* BaAg4As3 (P4/mmm): DFT (r2SCAN) ε″ (interband, 0.5 eV) 25, ε″ (interband, 0.75 eV) 7.4, ε″ (interband, 1 eV) 9.3, ε″ (interband, 1.25 eV) 12, ε″ (interband, 1.5 eV) 11, ε″ (interband, 2 eV) 8.0
* Nd5Co21B4 (P6/mmm): DFT (r2SCAN) total magnetization excluding 4f moments 25.50 μB per formula unit, μ₀M (excl. 4f moments) 0.76 T, P(E_F) in % without 4f magnetic moments -59
* YCo2B2 (I4/mmm): DFT (r2SCAN) unscreened free-carrier plasma energy ħω_p 4.33 eV, lowest of the three principal unscreened plasma energies 3.92 eV, position of the lowest plasmon resonance 14.41 eV, percentage of solar radiation absorbed by an opaque slab 48 %, fraction of daylight transmitted by a 10-nm-thick film 32 %, hyperbolic bandwidth 0.00 eV
* La2RhPtIn4 (Amm2): DFT (r2SCAN) average La Bader charge 1.43 e, average Rh Bader charge -1.20 e, average Pt Bader charge -1.56 e, average In Bader charge -0.02 e